MACE-MPA-0 (machine-learned potential) gives trigonal Pb3Sn3S4Se2 (P3m1, No. 156) (ε_[11-20] = -2%, uniaxial) a volume of 27 Å^3/atom.

GGA-PBEsol gives U4ReOsAl6 (P-3m1) (+4.5% uniaxial strain along [0001]) a D(E) averaged from about 0.4 eV below to about 0.4 eV above E_F of 1.589 states/eV per atom, a spin polarization near the Fermi level of 38.92 %, a maximum atom-resolved spin moment of 1.783 μB, an E(ε) − E(0) of 19.34 meV/atom and a uniaxial stress σ (positive in tension) of 7.892 GPa.

GGA-PBEsol predicts that monoclinic Sn4Cd2S3Te3 (P2/m, No. 10) has a theoretical band gap of 0.0 eV.

HSE predicts that orthorhombic Mg5Au3 (Cmmm, No. 65) has a D(E) averaged from about 0.2 eV below to about 0.2 eV above E_F of 0.233 states/eV per atom.

r2SCANh gives SrPbSn2O6 (I-42m) (+3% biaxial strain in the (100) plane, other dimensions held) a theoretical band gap of 2.5 eV.

r2SCAN+rVV10 predicts that trigonal Ti4S3SeTe4 (P3m1, No. 156) (fixed Mo4S3SeTe4 cell) has an average nearest-neighbour interatomic distance of 2.615 Å and an average distance from the Ti site to its 6 nearest neighbors of 2.621 Å.

HSE predicts that cubic Sr2LuFeO6 (Fm-3m, No. 225) ((001)-plane biaxial strain: -2%) (remark: not the ground state) has a magnetic moment per atom of 0.3 μB per atom.

vdW-DF-cx predicts that La4RhZn3 (Pmm2) has a D(E) averaged from about 0.2 eV below to about 0.2 eV above E_F of 0.951 states/eV per atom.

vdW-DF predicts that SnPt2S2Se4 (P3m1) (-2.4% uniaxial strain along [1-100]) has a D(E) averaged from about 0.2 eV below to about 0.2 eV above E_F of 0.099 states/eV per atom.

MACE-MPA-0 (machine-learned potential) gives orthorhombic Pd3Ni4 (Immm, No. 71) an E_form of 0.0 eV per atom.

optB88-vdW gives CsCl-type MgO an effective mass of electrons of 0.25 m_e.

PET-OMat-S+D3(BJ) (machine-learned potential) gives 87R-SiC (R3m, No. 160) ((11-20)-plane biaxial strain: +1.2%) an E(ε) − E(0) of 4.937 meV/atom and a direction-averaged in-plane stress σ_ip (positive for tension) of 6.365 GPa.